barium hexafluorophosphate in P1, no. 1
functional: r2SCAN+rVV10 shifted to the HSE06 gap
energy at which direct absorption first reaches 1 per micrometre: 10.73 eV
calculated onset energy in excess of the band gap Eg: 0.69 eV
energy at which direct absorption first reaches 10 per micrometre: 11.13 eV
α at 589 nm (direct transitions only): 0.00 per μm
limiting efficiency of a 0.5-micrometre-thick solar cell based on the direct absorption spectrum: 0.0 %

CsMgScSe3 in P21/m, no. 11
functional: r2SCAN+rVV10 shifted to the HSE06 gap
energy at which direct absorption first reaches 1 per micrometre: 3.19 eV
calculated onset energy in excess of the band gap Eg: 0.43 eV
energy at which direct absorption first reaches 10 per micrometre: 3.40 eV
α at 589 nm (direct transitions only): 0.00 per μm
limiting efficiency of a 0.5-micrometre-thick solar cell based on the direct absorption spectrum: 2.6 %

aubertite (CuAl(SO4)2Cl·14H2O)
functional: r2SCAN+rVV10 shifted to the HSE06 gap
energy at which direct absorption first reaches 1 per micrometre: 6.27 eV
calculated onset energy in excess of the band gap Eg: 1.37 eV
energy at which direct absorption first reaches 10 per micrometre: 10.26 eV
α at 589 nm (direct transitions only): 0.00 per μm
limiting efficiency of a 0.5-micrometre-thick solar cell based on the direct absorption spectrum: 0.0 %

CsSbS2 in P21/c, no. 14
functional: r2SCAN+rVV10 shifted to the HSE06 gap
energy at which direct absorption first reaches 1 per micrometre: 2.79 eV
calculated onset energy in excess of the band gap Eg: 0.17 eV
energy at which direct absorption first reaches 10 per micrometre: 3.18 eV
α at 589 nm (direct transitions only): 0.00 per μm
limiting efficiency of a 0.5-micrometre-thick solar cell based on the direct absorption spectrum: 6.7 %

GaBrCl in C2/m, no. 12
functional: r2SCAN+rVV10 shifted to the HSE06 gap
energy at which direct absorption first reaches 1 per micrometre: 3.99 eV
calculated onset energy in excess of the band gap Eg: 0.05 eV
energy at which direct absorption first reaches 10 per micrometre: 4.34 eV
α at 589 nm (direct transitions only): 0.00 per μm
limiting efficiency of a 0.5-micrometre-thick solar cell based on the direct absorption spectrum: 0.0 %

α-zinc metaphosphate
functional: r2SCAN shifted to the HSE06 gap
energy at which direct absorption first reaches 1 per micrometre: 7.41 eV
calculated onset energy in excess of the band gap Eg: 0.32 eV
energy at which direct absorption first reaches 10 per micrometre: 8.71 eV
α at 589 nm (direct transitions only): 0.00 per μm
limiting efficiency of a 0.5-micrometre-thick solar cell based on the direct absorption spectrum: 0.0 %

NaIF6 in R-3
functional: r2SCAN shifted to the HSE06 gap
energy at which direct absorption first reaches 1 per micrometre: 5.48 eV
calculated onset energy in excess of the band gap Eg: 0.04 eV
energy at which direct absorption first reaches 10 per micrometre: 5.49 eV
α at 589 nm (direct transitions only): 0.00 per μm
limiting efficiency of a 0.5-micrometre-thick solar cell based on the direct absorption spectrum: 0.0 %

BaLaAgS3 in Cmcm, no. 63
functional: r2SCAN+rVV10 shifted to the HSE06 gap
energy at which direct absorption first reaches 1 per micrometre: 3.18 eV
calculated onset energy in excess of the band gap Eg: 0.51 eV
energy at which direct absorption first reaches 10 per micrometre: 3.88 eV
α at 589 nm (direct transitions only): 0.00 per μm
limiting efficiency of a 0.5-micrometre-thick solar cell based on the direct absorption spectrum: 2.8 %

K3Eu(PO4)2 in P21/m, no. 11
functional: r2SCAN shifted to the HSE06 gap
energy at which direct absorption first reaches 1 per micrometre: 2.90 eV
calculated onset energy in excess of the band gap Eg: 0.06 eV
energy at which direct absorption first reaches 10 per micrometre: 3.00 eV
α at 589 nm (direct transitions only): 0.00 per μm
limiting efficiency of a 0.5-micrometre-thick solar cell based on the direct absorption spectrum: 5.8 %

Rb2NaSc3F12 in R-3m
functional: r2SCAN shifted to the HSE06 gap
energy at which direct absorption first reaches 1 per micrometre: 8.53 eV
calculated onset energy in excess of the band gap Eg: 0.19 eV
energy at which direct absorption first reaches 10 per micrometre: 8.76 eV
α at 589 nm (direct transitions only): 0.00 per μm
limiting efficiency of a 0.5-micrometre-thick solar cell based on the direct absorption spectrum: 0.0 %

HgS2O6F2 in P-3, no. 147
functional: r2SCAN+rVV10 shifted to the HSE06 gap
energy at which direct absorption first reaches 1 per micrometre: 5.48 eV
calculated onset energy in excess of the band gap Eg: 0.66 eV
energy at which direct absorption first reaches 10 per micrometre: 5.89 eV
α at 589 nm (direct transitions only): 0.00 per μm
limiting efficiency of a 0.5-micrometre-thick solar cell based on the direct absorption spectrum: 0.0 %

K3AmSb2O6 in P-3m1
functional: r2SCAN shifted to the HSE06 gap
energy at which direct absorption first reaches 1 per micrometre: 3.02 eV
calculated onset energy in excess of the band gap Eg: 0.24 eV
energy at which direct absorption first reaches 10 per micrometre: 3.07 eV
α at 589 nm (direct transitions only): 0.00 per μm
limiting efficiency of a 0.5-micrometre-thick solar cell based on the direct absorption spectrum: 2.0 %

C6H13Cl3CoN2 in P21, no. 4
functional: r2SCAN+rVV10 shifted to the HSE06 gap
energy at which direct absorption first reaches 1 per micrometre: 4.75 eV
calculated onset energy in excess of the band gap Eg: 0.05 eV
energy at which direct absorption first reaches 10 per micrometre: 6.56 eV
α at 589 nm (direct transitions only): 0.00 per μm
limiting efficiency of a 0.5-micrometre-thick solar cell based on the direct absorption spectrum: 0.0 %

lithium zirconium chloride in R-3, no. 148
functional: r2SCAN+rVV10 shifted to the HSE06 gap
energy at which direct absorption first reaches 1 per micrometre: 4.94 eV
calculated onset energy in excess of the band gap Eg: 0.11 eV
energy at which direct absorption first reaches 10 per micrometre: 5.09 eV
α at 589 nm (direct transitions only): 0.00 per μm
limiting efficiency of a 0.5-micrometre-thick solar cell based on the direct absorption spectrum: 0.0 %

C8H6ClNO2 in P212121, no. 19
functional: r2SCAN+rVV10 shifted to the HSE06 gap
energy at which direct absorption first reaches 1 per micrometre: 4.25 eV
calculated onset energy in excess of the band gap Eg: 0.01 eV
energy at which direct absorption first reaches 10 per micrometre: 4.25 eV
α at 589 nm (direct transitions only): 0.00 per μm
limiting efficiency of a 0.5-micrometre-thick solar cell based on the direct absorption spectrum: 0.0 %

Mn11Fe(PO4)12 in Pm, no. 6
functional: r2SCAN+U shifted to the HSE06 gap
energy at which direct absorption first reaches 1 per micrometre: 2.94 eV
calculated onset energy in excess of the band gap Eg: 0.01 eV
energy at which direct absorption first reaches 10 per micrometre: 3.95 eV
α at 589 nm (direct transitions only): 0.00 per μm
limiting efficiency of a 0.5-micrometre-thick solar cell based on the direct absorption spectrum: 5.0 %

Bi5O7F in C2/m, no. 12
functional: r2SCAN+rVV10 shifted to the HSE06 gap
energy at which direct absorption first reaches 1 per micrometre: 3.53 eV
calculated onset energy in excess of the band gap Eg: 0.28 eV
energy at which direct absorption first reaches 10 per micrometre: 3.78 eV
α at 589 nm (direct transitions only): 0.00 per μm
limiting efficiency of a 0.5-micrometre-thick solar cell based on the direct absorption spectrum: 1.0 %

C12H20CuN10O6 in P-1, no. 2
functional: r2SCAN+rVV10 shifted to the HSE06 gap
energy at which direct absorption first reaches 1 per micrometre: 4.27 eV
calculated onset energy in excess of the band gap Eg: 0.02 eV
energy at which direct absorption first reaches 10 per micrometre: 5.80 eV
α at 589 nm (direct transitions only): 0.00 per μm
limiting efficiency of a 0.5-micrometre-thick solar cell based on the direct absorption spectrum: 0.0 %

BaSrLaBiO6 in P-1, no. 2
functional: r2SCAN shifted to the HSE06 gap
energy at which direct absorption first reaches 1 per micrometre: 4.00 eV
calculated onset energy in excess of the band gap Eg: 0.49 eV
energy at which direct absorption first reaches 10 per micrometre: 4.25 eV
α at 589 nm (direct transitions only): 0.00 per μm
limiting efficiency of a 0.5-micrometre-thick solar cell based on the direct absorption spectrum: 0.0 %

benitoite-type BaTiGe3O9
functional: r2SCAN shifted to the HSE06 gap
energy at which direct absorption first reaches 1 per micrometre: 5.13 eV
calculated onset energy in excess of the band gap Eg: 0.11 eV
energy at which direct absorption first reaches 10 per micrometre: 5.36 eV
α at 589 nm (direct transitions only): 0.00 per μm
limiting efficiency of a 0.5-micrometre-thick solar cell based on the direct absorption spectrum: 0.0 %

BaTe4O9 in C2/c, no. 15
functional: r2SCAN shifted to the HSE06 gap
energy at which direct absorption first reaches 1 per micrometre: 4.41 eV
calculated onset energy in excess of the band gap Eg: 0.12 eV
energy at which direct absorption first reaches 10 per micrometre: 4.91 eV
α at 589 nm (direct transitions only): 0.00 per μm
limiting efficiency of a 0.5-micrometre-thick solar cell based on the direct absorption spectrum: 0.0 %

FrLaNb2O7 in P4/mmm
functional: r2SCAN shifted to the HSE06 gap
energy at which direct absorption first reaches 1 per micrometre: 4.27 eV
calculated onset energy in excess of the band gap Eg: 1.21 eV
energy at which direct absorption first reaches 10 per micrometre: 5.05 eV
α at 589 nm (direct transitions only): 0.00 per μm
limiting efficiency of a 0.5-micrometre-thick solar cell based on the direct absorption spectrum: 0.2 %

Sr3AgF7 in Cmcm
functional: r2SCAN shifted to the HSE06 gap
energy at which direct absorption first reaches 1 per micrometre: 5.39 eV
calculated onset energy in excess of the band gap Eg: 1.08 eV
energy at which direct absorption first reaches 10 per micrometre: 7.48 eV
α at 589 nm (direct transitions only): 0.00 per μm
limiting efficiency of a 0.5-micrometre-thick solar cell based on the direct absorption spectrum: 0.0 %

aluminium sulfide in Cc, no. 9
functional: r2SCAN shifted to the HSE06 gap
energy at which direct absorption first reaches 1 per micrometre: 4.13 eV
calculated onset energy in excess of the band gap Eg: 0.14 eV
energy at which direct absorption first reaches 10 per micrometre: 5.04 eV
α at 589 nm (direct transitions only): 0.00 per μm
limiting efficiency of a 0.5-micrometre-thick solar cell based on the direct absorption spectrum: 0.0 %

Ruddlesden-Popper BaLa2Fe2O7
functional: r2SCAN+U shifted to the HSE06 gap
energy at which direct absorption first reaches 1 per micrometre: 3.91 eV
calculated onset energy in excess of the band gap Eg: 0.19 eV
energy at which direct absorption first reaches 10 per micrometre: 4.04 eV
α at 589 nm (direct transitions only): 0.00 per μm
limiting efficiency of a 0.5-micrometre-thick solar cell based on the direct absorption spectrum: 0.1 %

MgGaF5 in P212121, no. 19
functional: r2SCAN shifted to the HSE06 gap
energy at which direct absorption first reaches 1 per micrometre: 8.25 eV
calculated onset energy in excess of the band gap Eg: 0.13 eV
energy at which direct absorption first reaches 10 per micrometre: 8.91 eV
α at 589 nm (direct transitions only): 0.00 per μm
limiting efficiency of a 0.5-micrometre-thick solar cell based on the direct absorption spectrum: 0.0 %

Sr2CuO2I in R-3m, no. 166
functional: r2SCAN shifted to the HSE06 gap + SOC
energy at which direct absorption first reaches 1 per micrometre: 4.16 eV
calculated onset energy in excess of the band gap Eg: 0.10 eV
energy at which direct absorption first reaches 10 per micrometre: 4.52 eV
α at 589 nm (direct transitions only): 0.00 per μm
limiting efficiency of a 0.5-micrometre-thick solar cell based on the direct absorption spectrum: 0.0 %

orthorhombic lithium hexafluoroaluminate
functional: r2SCAN shifted to the HSE06 gap
energy at which direct absorption first reaches 1 per micrometre: 10.89 eV
calculated onset energy in excess of the band gap Eg: 0.19 eV
energy at which direct absorption first reaches 10 per micrometre: 11.27 eV
α at 589 nm (direct transitions only): 0.00 per μm
limiting efficiency of a 0.5-micrometre-thick solar cell based on the direct absorption spectrum: 0.0 %

Cs3GaS3 in C2/m
functional: r2SCAN+rVV10 shifted to the HSE06 gap
energy at which direct absorption first reaches 1 per micrometre: 4.08 eV
calculated onset energy in excess of the band gap Eg: 0.32 eV
energy at which direct absorption first reaches 10 per micrometre: 4.35 eV
α at 589 nm (direct transitions only): 0.00 per μm
limiting efficiency of a 0.5-micrometre-thick solar cell based on the direct absorption spectrum: 0.0 %

BaCdNiF6 in P-31c, no. 163
functional: r2SCAN+U shifted to the HSE06 gap
energy at which direct absorption first reaches 1 per micrometre: 6.40 eV
calculated onset energy in excess of the band gap Eg: 0.85 eV
energy at which direct absorption first reaches 10 per micrometre: 7.48 eV
α at 589 nm (direct transitions only): 0.00 per μm
limiting efficiency of a 0.5-micrometre-thick solar cell based on the direct absorption spectrum: 0.0 %

Sr6N3H2Br in P-3m1, no. 164
functional: r2SCAN shifted to the HSE06 gap
energy at which direct absorption first reaches 1 per micrometre: 2.89 eV
calculated onset energy in excess of the band gap Eg: 0.07 eV
energy at which direct absorption first reaches 10 per micrometre: 3.24 eV
α at 589 nm (direct transitions only): 0.00 per μm
limiting efficiency of a 0.5-micrometre-thick solar cell based on the direct absorption spectrum: 5.8 %

C10H18N2O2 in P-1
functional: r2SCAN+rVV10 shifted to the HSE06 gap
energy at which direct absorption first reaches 1 per micrometre: 5.74 eV
calculated onset energy in excess of the band gap Eg: 0.00 eV
energy at which direct absorption first reaches 10 per micrometre: 5.77 eV
α at 589 nm (direct transitions only): 0.00 per μm
limiting efficiency of a 0.5-micrometre-thick solar cell based on the direct absorption spectrum: 0.0 %